Computed values

We ran PBEsol on HSE06 geometries on the carbon–zirconium complex (C_{Si}–Zr_{Si}) in low quartz (SiO2) (charge -1, spin 1/2, about C1 symmetry, nucleus: Zr with 5 O at 1.94 to 2.13 Å, part of the defect, 3.04 Å from the atom with the most spin) (remark: a lower, rearranged state exists; the isotropic part lacks core polarization) and found that its ⁹¹Zr dipolar hyperfine term T (A∥ = a_iso + 2T) is -3.63 MHz.

We ran HSE06 on r2SCAN geometries on a Zn atom (bonded to 4 O; 3.94 Å from the defect) at interstitial H (charge -1; as H on metal; nearest metals Ga at 1.6 Å, Zn at 1.8 Å, Ga at 2.8 Å, Ga at 2.9 Å and In at 3.1 Å) in amorphous In-Ga-Zn oxide (In:Ga:Zn = 1:4:1) (remark: such values missed their lab check; a learned potential made the glass; usually not the lowest form at this charge; includes a lasting rearrangement of the glass) and found that its ⁶⁷Zn quadrupole coupling constant (C_Q) is 27.5 MHz.

When HF-mediated Mo–O bond scission in the MoO3 model cluster MoO2(OH)-OMoO2OH in water (no further explicit solvent waters, etchant at 1 M, metal binds the new group first) is calculated with LC-ωPBE-D3(BJ)/SMD//B3LYP-D4 (remark: this method missed its lab check; the metal has fewer neighbors than in many solids, so may react far more easily than its film; the metal may hold too few waters; ωB97M-V's barriers on metals are below measured ones; forms with a further bridge, which can be much lower, were left out), the Gibbs free energy barrier at 25 °C (largest rise from the reactants or any preceding minimum) is 42.3 kJ/mol and the log10(k_Eyring/s⁻¹) per bond at 25 °C with 1 mol/L etchant is 5.4.

We ran LAK with a full core hole on r2SCAN geometries on a hydroxyl's O at interstitial H (charge +1) in non-crystalline In–Ga–Zn oxide with [In]:[Ga]:[Zn] = 3:2:1 (remark: such values missed their lab check; a learned potential made the glass; some sites include a lasting rearrangement of the glass) and found that its site-to-site scatter of the normalized first moment of the O K-edge absorption spectrum (1σ, 32 sites) is 0.27 eV, its centre of gravity of the oxygen K-edge absorption spectrum in the range 528–548 eV (broadened by 1 eV, calibrated to the experimental ZnO peak), mean for the 3 sites with 1 Ga and 1 Zn nearest neighbours is 539.24 eV, its 4-site mean of the normalised first moment M_1/M_0 of the O K-edge XAS for absorbers bonded to 2 In (528–548 eV integration window, 1 eV broadening, calibrated against the measured ZnO peak) is 539.31 eV, its centre of gravity of the oxygen K-edge absorption spectrum in the range 528–548 eV (broadened by 1 eV, calibrated to the experimental ZnO peak), mean for the 8 sites with 2 In and 1 Ga nearest neighbours is 539.43 eV, its centre of gravity of the oxygen K-edge absorption spectrum in the range 528–548 eV (broadened by 1 eV, calibrated to the experimental ZnO peak), mean for the 4 sites with 2 In and 1 Zn nearest neighbours is 539.29 eV and its centre of gravity of the oxygen K-edge absorption spectrum in the range 528–548 eV (broadened by 1 eV, calibrated to the experimental ZnO peak), mean for the 5 sites with 1 In and 1 Ga nearest neighbours is 539.46 eV.